Task: estimate the DD-PBE0 on HSE06 geometries result for Sn on Hf's site in monoclinic HfO2 (P21/c) (charge +1, spin 1/2, about C1 symmetry).
Answer: total net spin on hafnium atoms -0.03 electrons, total net spin on oxygen atoms 1.04 electrons and total net spin on tin atoms -0.01 electrons